{"compound": "Ir(C2H5)(CO)3(ads) → Ir(C2H4)(CO)3(ads) + H(ads) on IrAl(110) with mixed Al/Ir termination", "method": "rev-vdW-DF2", "remark": "this method missed its lab check", "intrinsic activation energy of the surface step, from the adsorbed reactant [eV]": 0.84}
{"compound": "dissociation of adsorbed Mo(PF3)3 into adsorbed Mo(PF3)2 and PF3 on the Si-terminated (112) surface of tetragonal MoSi2", "method": "RPBE//rev-vdW-DF2", "intrinsic activation energy of the surface step, from the adsorbed reactant [eV]": 0.76}
{"compound": "adsorbed-state conversion of Ti(NH)Br into Ti(HBr)N on (100)-oriented TiN with nitrogen/titanium surface termination", "method": "rev-vdW-DF2", "remark": "this method missed its lab check", "intrinsic activation energy of the surface step, from the adsorbed reactant [eV]": 3.05}
{"compound": "the reaction Ru(cymene)(tmm)* → Ru(CH2C(CH)CH2)(cymene)* + H* on Ru(0001) precovered with 5.0 H per nm²", "system": "1.59 nm² cell, cymene: p-cymene, tmm: trimethylenemethane", "method": "RPBE//rev-vdW-DF2", "remark": "the search may have missed a lower arrangement of the layer; the reactant is unbound in this method, so this means little", "intrinsic activation energy of the surface step, from the adsorbed reactant [eV]": 0.01}
{"compound": "reaction Mo(CH2CHCH2)Cp(CO)2* → Mo(cyclo[CCHCHCHCH])(CH2CHCH2)(CO)2* + H* on Mo(110) precovered with 2.9 CH2CHCH2 per nm²", "system": "in-plane cell area 1.75 nm²", "method": "r2SCAN+rVV10//rev-vdW-DF2", "remark": "the same calculation in rev-vdW-DF2 missed its lab check on clean surfaces' barriers; the layer rearranges into a higher form than its reference, and a lower one may exist; an adsorbed state may be short-lived; the search may have missed a lower arrangement of the layer", "intrinsic activation energy of the surface step, from the adsorbed reactant [eV]": 1.22}
{"compound": "CHCHCHC* dissociation into C2H2* and CHC* on the Al/Rh-terminated RhAl(110) surface", "method": "rev-vdW-DF2", "remark": "this method missed its lab check; a much lower path may exist", "intrinsic activation energy of the surface step, from the adsorbed reactant [eV]": 1.39}
{"compound": "reaction AlH(N(CH3)2)* → Al(N(CH3)2)* + H* on Al-terminated Al3Ti(110)", "method": "rev-vdW-DF2", "remark": "this method missed its lab check", "intrinsic activation energy of the surface step, from the adsorbed reactant [eV]": 0.74}
{"compound": "reaction Al(CH3CH(CH2)CH3)(N(CH3)2)* → Al(N(CH3)2)* + CH3CH(CH2)CH3* on Al-terminated γ-TiAl(110)", "method": "r2SCAN+rVV10//rev-vdW-DF2", "remark": "the same calculation in rev-vdW-DF2 missed its lab check; the slab's lower magnetic state isn't used; the top lies below the separated reactants or products", "intrinsic activation energy of the surface step, from the adsorbed reactant [eV]": 0.87}